Computed values

tetragonal NiCoCaAs2 (I-4m2, #119), (100) surface, 4.0 Å thick by GGA-PBEsol → γ_surf 1.0 J/m²